r2SCAN gives LiVF6 in C2/m a lattice constant b of 5.349 Å, a density of 2.820 g/cm³, a mean distance to the nearest neighbour of 1.807 Å, a β of the conventional cell of 125.1 °, a shortest distance from V to its first shell of neighbours of 1.779 Å and a longest distance from V to its first shell of neighbours of 1.780 Å.
r2SCAN gives PdO2F in C2221 a lattice constant b of 6.443 Å, a lattice constant c of 5.064 Å, a density of 5.685 g/cm³ and a mean distance to the nearest neighbour of 1.672 Å.